When HfTiSi2 [Pmn21] is calculated with DFT-r2SCAN, the elastic constant C<sub>11</sub> is 276 GPa, the elastic constant C<sub>12</sub> is 118 GPa, the elastic constant C<sub>13</sub> is 82.6 GPa, the elastic constant C<sub>22</sub> is 244 GPa, the elastic constant C<sub>23</sub> is 82.8 GPa and the elastic constant C<sub>33</sub> is 327 GPa.
We ran DFT-r2SCAN on LaY2Ir7Cu2 [R-3m] and found that its average partial charge on lanthanum by Bader partitioning is 1.64 e, its average partial charge on yttrium by Bader partitioning is 1.77 e, its average partial charge on iridium by Bader partitioning is -0.76 e and its average partial charge on copper by Bader partitioning is 0.08 e.